First-principles data

- LaRuGe (space group P4/nmm), r2SCAN structure: r²SCAN + spin-orbit coupling product ρλ of resistivity and mean free path (constant mean free path, along a) 18.5 ×10⁻¹⁶ Ω m², product ρλ of resistivity and mean free path (constant mean free path, along c) 13.6 ×10⁻¹⁶ Ω m², product ρλ of resistivity and mean free path (constant mean free path, from the conductivity's mean over directions) 16.5 ×10⁻¹⁶ Ω m²
- AbA-BcB-AbA-stacked 3-layer WSe₂, sites lettered from the bottom, anions in capitals, doped by two symmetric gates, carriers at 300 K, atoms held fixed, steps are vacuum above minus below, each extrapolated to the plane midway between the outermost atoms: rev-vdW-DF2 (remark: the same calculation in r2SCAN+rVV10 missed its lab check) electrostatic potential step with 3×10¹³ holes per cm² 0.0 mV, electrostatic potential step with 1×10¹³ holes per cm² 0.0 mV, electrostatic potential step with 0.3×10¹³ holes per cm² 0.0 mV, electrostatic potential step with no carriers 0.0 mV, electrostatic potential step with 0.3×10¹³ electrons per cm² 0.0 mV, electrostatic potential step with 1×10¹³ electrons per cm² 0.0 mV